{"formula": "Ca₄MgS₅", "sg": "#71", "case": "(011) surface, half a layer of Mg termination above S, from the bulk band edges", "xc": "r²SCAN", "ionization potential (IP) [eV]": 5.4}
{"formula": "Nd2NCl3", "sg": "Pbcn", "case": "(010) surface, ending in 0.5 Cl (out of NCl) over Nd, Cl, NCl0.5 (out of NCl) and Cl", "xc": "r²SCAN", "outward displacement of the outermost Cl atoms relative to the slab centre [angstrom]": -0.20}
{"formula": "w-AlN", "case": "Pt in an interstitial position", "xc": "r2SCAN with HSE06 band edges", "remark": "further charges may be stable", "(+/0) charge transition level above the VBM [eV]": 1.81, "(+/0) charge transition level below the CBM [eV]": 3.79, "(0/-) charge transition level above the VBM [eV]": 4.81, "(0/-) charge transition level below the CBM [eV]": 0.79, "(-/2-) charge transition level above the VBM [eV]": 5.34, "(-/2-) charge transition level below the CBM [eV]": 0.26}
{"formula": "Si2N2O", "sg": "Cmc21", "case": "interstitial H next to interstitial H", "xc": "HSE06", "remark": "the host may rearrange around H_i–H_i(-2); shallow levels aren't counted", "most negative stable charge state [e]": -2}
{"formula": "BaBiO2I", "sg": "Cmcm", "case": "(110) surface, ending in Ba over I", "xc": "r²SCAN", "outward displacement of the outermost Ba atoms relative to the slab centre [angstrom]": -0.28}
{"formula": "Pb₂HgCrO₆", "sg": "#2", "case": "(011) surface, Pb (out of PbO) termination above O (out of PbO) and Hg, from the bulk band edges", "xc": "r2SCAN+rVV10", "EA [eV]": 3.4}
{"formula": "Cd₄ZnO₅", "sg": "#160", "case": "(112̄0) surface, Cd₄ZnO₅ termination above Cd₄ZnO₅, from the bulk band edges", "xc": "r²SCAN", "ionization potential (IP) [eV]": 5.7}
{"formula": "Pd₅GaP", "sg": "#123", "case": "(101) surface, Pd termination above Pd and Pd and, on the other side, Pd termination above Pd and GaP", "xc": "r²SCAN", "γ_avg [J m-2]": 1.48, "mean direction-averaged surface stress (tensile positive) [N/m]": 1.9}